Calculated properties

compound, system, functional, zero-point energy [eV]
gaseous MnEt(CO)5⁻, "doublet, anion of: pentacarbonyl(ethyl)manganese", ωB97X-D3(BJ), 2.903
gaseous SeCl(OtBu), name: (tert-butoxo)chloroselenium, ωB97X-D3(BJ), 3.488
gaseous PtCl2(PMe3)⁻, "doublet, anion of: dichloro(trimethylphosphine)platinum", ωB97X-D3(BJ), 3.193
gaseous V(NtBu)Br3⁺, "doublet, cation of: tribromo(tert-butylimido)vanadium", ωB97X-D3(BJ), 3.518
gaseous NiMe2(cod)⁻, "doublet, anion of: (1,5-cyclooctadiene)dimethylnickel", ωB97X-D3(BJ), 6.831
gaseous Co(NH2)(iPr-amd)⁻, "triplet, anion of: amido(N,N'-diisopropylacetamidinato)cobalt", ωB97X-D3(BJ), 7.271
gaseous CoCp(chd)⁺, "doublet, cation of: (1,3-cyclohexadiene)(cyclopentadienyl)cobalt", ωB97X-D3(BJ), 5.784
gaseous SeH(NEt2)⁻, "doublet, in loosely held pieces, anion of: (diethylamido)hydridoselenium", ωB97X-D3(BJ), 3.853
gaseous NbCl5(NHMe2)⁺, "doublet, in loosely held pieces, cation of: pentachloro(dimethylamine)niobium", ωB97X-D3(BJ), 2.678
gaseous Se(NEt2)(OH)⁻, "doublet, anion of: (diethylamido)(hydroxo)selenium", ωB97X-D3(BJ), 4.086
gaseous Y(NCO)3⁺, "doublet, cation of: tris(isocyanato)yttrium", ωB97X-D3(BJ), 1.047
gaseous W(CO)5(py)⁻, "doublet, anion of: pentacarbonyl(pyridine)tungsten", ωB97X-D3(BJ), 3.492